First-principles data

Calculations on potassium hexahydroxoplumbate(IV) (R-3, no. 148) with r²SCAN+SOC yield a r²SCAN bandgap including SOC of 2.82 eV.
With r²SCAN+rVV10, we obtain for SnHfSe$_4$ (P2/m, no. 10) an elastic stiffness constant C$_{46}$ of 1.2 GPa.
Calculations on Ca2Ir2InSn3 (Cm) with r²SCAN yield a number of electrons in occupied 5s states per Sn atom of 1.5, a barycentre of the filled part of the Sn 5s band referenced to the Fermi energy of -7.73 eV, a number of electrons in occupied 5p states per Sn atom of 2.9 and a barycentre of the filled part of the Sn 5p band referenced to the Fermi energy of -3.23 eV.
Calculations on GaCr$_3$CN (P-3m1, no. 164) with r²SCAN yield a number of electrons in occupied 3d states per Cr atom of 4.8, a barycentre of the filled part of the Cr 3d band referenced to the Fermi energy of -2.89 eV, a number of electrons in occupied 4s states per Ga atom of 1.1, a barycentre of the filled part of the Ga 4s band referenced to the Fermi energy of -6.82 eV, a number of electrons in occupied 4p states per Ga atom of 2.2 and a barycentre of the filled part of the Ga 4p band referenced to the Fermi energy of -3.75 eV.